Simulation summary

r2SCAN gives CrFeRuGa intermetallic [No. 44] a number of 4s electrons per gallium atom in filled states of 1.2, an occupied Ga 4s band centre relative to EF of -7.49 eV, a number of 4p electrons per gallium atom in filled states of 2.5 and an occupied Ga 4p band centre relative to EF of -3.73 eV.
r2SCAN+rVV10 predicts that rubidium lanthanum scandium selenide (Rb3LaSc2Se6) [No. 12] has a cell volume per atom of 29.3 Å^3/atom.
r2SCAN predicts that erbium titanium germanide (ErTiGe) [No. 129] (remark: metallic, and in good metals electrons carry most of the heat) has a bulk-to-shear modulus ratio of 1.55, a speed of sound (longitudinal) of 4.80 km s⁻¹, a S-wave velocity VS of 2.82 km s⁻¹, a mean sound velocity vm of 3.13 km s⁻¹, a Debye temp. of 340 K and an amorphous limit of the lattice thermal conductivity of 0.78 W/(m K).
r2SCAN predicts that La5B3O13 [No. 176] has a number of 5d electrons per lanthanum atom in filled states of 1.1, an occupied La 5d band centre relative to EF of -2.31 eV, a number of 4f electrons per lanthanum atom in filled states of 0.2, an occupied La 4f band centre relative to EF of -1.39 eV, a number of 2p electrons per boron atom in filled states of 0.9 and an occupied B 2p band centre relative to EF of -4.27 eV.
HSE06 predicts that sodium indium chromium oxide (Na2InCrO4) [No. 10] has a computed smallest direct band-gap energy Eg,dir of 4.29 eV.
r2SCAN gives CaMg14Zr [P-6m2] a C_abs/V of a small sphere in water (400–700 nm) of 13 μm²/μm³ and a C_abs/V of a small sphere in water (700–1350 nm) of 2.7 μm²/μm³.
r2SCAN shifted to the HSE06 gap gives Na4P4O8N4H4·2H2O [C2/c] an optical absorption edge at 1 μm⁻¹ (direct transitions only) of 7.73 eV, a computed onset–gap separation (E_onset − E_gap) of 1.30 eV, an optical absorption edge at 10 μm⁻¹ (direct transitions only) of 8.30 eV, a 589 nm absorption coefficient due to k-conserving transitions of 0.00 per μm and a maximum theoretical PV efficiency for a 0.5-micrometer-thick absorber (direct absorption only) of 0.0 %.
r2SCAN gives GdY2Mg3ZnTl2 [No. 38] an average QTAIM atomic volume of Gd of 21.5 Å³, an average QTAIM atomic volume of Y of 18.8 Å³, an average QTAIM atomic volume of Mg of 9.1 Å³, an average QTAIM atomic volume of Zn of 45.2 Å³ and an average QTAIM atomic volume of Tl of 44.9 Å³.
r2SCAN+rVV10 predicts that LiScGeS3 [No. 11] has a ΔEf of -1.42 eV atom⁻¹.
r2SCAN predicts that Nb2Cu3Al intermetallic [No. 194] has a magnetic polarization J of 0.24 T and a spin polarization of the density of states at the Fermi level of -53 %.
r2SCAN gives ScAuZnIn intermetallic [No. 216] a Drude plasma frequency of 5.63 eV, a Fermi velocity vF (rms) of 8.98 ×10⁵ m/s and a λ × ρ0 of 14.0 ×10⁻¹⁶ Ω m².
r2SCAN gives barium rhodium germanide (Ba3Rh4Ge4) [No. 217] an unscreened Drude ħω_p of 2.28 eV, a lowest plasmon energy ħω_pl of 12.12 eV, a total solar absorptance of an opaque surface of 48 %, a daylight transmission at 10 nm thickness of 32 % and a mean imaginary dielectric constant ε₂ due to interband transitions at wavelengths of 800 to 2500 nm of 33.
r2SCAN+rVV10 predicts that Cs3AuO [P63/mmc] has an E_above_hull of 0.0 meV per atom, a cohesive energy (E_coh) of 2.67 eV atom⁻¹, a mass density of 5.71 g/cc and a ΔEf with SOC of -0.846 eV atom⁻¹.
r2SCAN gives KTiIO6 [No. 149] a hole effective mass in the ab plane of 6.3 mₑ and a hole effective mass along the c axis of 17 mₑ.
r2SCAN predicts that NbRu2Ir intermetallic [No. 123] has a Drude plasma frequency of 7.22 eV, a Fermi velocity vF (rms) of 5.56 ×10⁵ m/s, a λ × ρ0 of 5.84 ×10⁻¹⁶ Ω m², a smallest intraband plasma frequency of 7.16 eV, a highest plasma frequency ωp in any direction of 7.32 eV and a resistivity scaling figure of merit ρλ for the best axis of 5.70 ×10⁻¹⁶ Ω m².
r2SCAN predicts that Y3IrPd2In3 intermetallic [No. 189] has a partial DOS of Y 4d states at EF per eV and Y atom of 1.00, a partial DOS of Ir 5d states at EF per eV and Ir atom of 0.47, a partial DOS of Pd 4d states at EF per eV and Pd atom of 0.15, a partial DOS of In 5s states at EF per eV and In atom of 0.032 and a partial DOS of In 5p states at EF per eV and In atom of 0.63.